Computed values

Within PBEsol, rhombohedral IrPt intermetallic (R-3m, rhombohedral) (2/2 SL) is found to have a density of 22.09 g/cm³, a mean distance to the nearest neighbour of 2.696 Å, a lattice constant a of 2.741 Å, a lattice constant c of 26.84 Å, a mean distance from Pt to its 12 nearest neighbours of 2.760 Å and a mean distance from Ir to its 12 nearest neighbours of 2.721 Å.